First-principles data

Calculations on the point defect Oᵢ in monoclinic O₂Zr (space group P2₁/c) (charge +1, spin 1/2, about C1 symmetry, nucleus: Zr with 8 O at 2.07 to 2.59 Å, 2.59 Å from the atom with the most spin) with hybrid DFT (HSE06) (remark: this charge is never the stable one; the isotropic part is numerically unsure by about 3 MHz; the isotropic part lacks core polarization) yield a zirconium-91 principal hyperfine coupling (smallest in magnitude) of 2.87 MHz, an intermediate-magnitude principal value of the ⁹¹Zr hyperfine tensor of 3.00 MHz and a largest-magnitude principal value of the ⁹¹Zr hyperfine tensor of 3.18 MHz.
With hybrid DFT (HSE06), we obtain for interstitial N in HfZrO4 (space group Pc) (polar orthorhombic phase, Hf and Zr in alternate (001) planes, charge +2, spin 1/2, about C1 symmetry, nucleus: Zr with 6 O at 2.06 to 2.25 Å and 1 N at 2.16 Å, 2.16 Å from the atom with the most spin) (remark: the isotropic part is numerically unsure by about 3 MHz; the isotropic part lacks core polarization) a zirconium-91 principal hyperfine coupling (smallest in magnitude) of 4.59 MHz, an intermediate-magnitude principal value of the ⁹¹Zr hyperfine tensor of 5.98 MHz and a largest-magnitude principal value of the ⁹¹Zr hyperfine tensor of 6.41 MHz.